Calculated properties

Calculations on tetragonal Er2Be2GeO7 (201) (P-42_1m) with r²SCAN yield a surface energy of 1.4 J/m2. Calculations on tetragonal BaCdGa3 (103) (I-4m2) with r²SCAN yield a surface energy of 0.8 J/m2. Calculations on orthorhombic CaPdZn (101) (Pnma) with r²SCAN yield a surface energy of 0.8 J/m2. Calculations on rhombohedral Al2Hf5N3 (01-12) (R-3m) with r²SCAN yield a surface energy of 1.8 J/m2. With r2SCAN+rVV10, we obtain for rhombohedral Sb2AsTe (02-21) (R-3m) a surface energy of 0.3 J/m2. Calculations on monoclinic PaVO5 (110) (C2/c) with r²SCAN yield a surface energy of 0.6 J/m2. With r²SCAN, we obtain for rhombohedral Sb8Te9 (0001) (R-3m) a surface energy of 0.0 J/m2. With r²SCAN, we obtain for cubic ordered Sn0.5Ge0.5 (211) (F-43m) a surface energy of 0.9 J/m2. With r²SCAN, we obtain for orthorhombic Mg2HgTe3 (010) (Imm2) a surface energy of 0.3 J/m2. Calculations on rhombohedral Y3Cu2Al7 (01-18) (R-3m) with r²SCAN yield a surface energy of 1.5 J/m2. With r²SCAN, we obtain for tetragonal AgCuHgSiSe4 (103) (I-4) a surface energy of 0.3 J/m2. With r2SCAN+rVV10, we obtain for tetragonal Y4Se7 (103) (P-42m) a surface energy of 0.8 J/m2. Calculations on tetragonal Al2BiP (102) (I-42d) with r2SCAN+rVV10 yield a surface energy of 0.8 J/m2. Calculations on tetragonal Er2O2Te (103) (I4/mmm) with r²SCAN yield a surface energy of 0.8 J/m2. With r²SCAN, we obtain for the (410) surface of BaLu2O4 (Pnma) a surface energy of 1.2 J/m2. Calculations on C15 SrPt2 (311) with r2SCAN+rVV10 yield a surface energy of 1.5 J/m2. With r²SCAN, we obtain for monoclinic InNbO4 (010) (P2/c) a surface energy of 0.9 J/m2. With r²SCAN, we obtain for tetragonal BaCu2O2 (100) (I4_1/amd) a surface energy of 0.7 J/m2. Calculations on triclinic Cu2ZnGeTe2S2 (011) (P1) with r²SCAN yield a surface energy of 0.5 J/m2. Calculations on orthorhombic Ni4GaGe3 (150) (Pmc2_1) (NM calculation) with r²SCAN yield a surface energy of 1.4 J/m2. With r²SCAN, we obtain for rhombohedral MnFe8 (11-23) (R-3) a surface energy of 2.4 J/m2. With r²SCAN, we obtain for ThCr2Si2-type LaCo2Si2 (103) a surface energy of 1.4 J/m2. Calculations on monoclinic ZnTeO4 (11-1) (P2/c) with r2SCAN+rVV10 yield a surface energy of 1.1 J/m2. With r2SCAN+rVV10, we obtain for triclinic ordered GeTe0.25S0.75 (001) (P-1) a surface energy of 0.2 J/m2.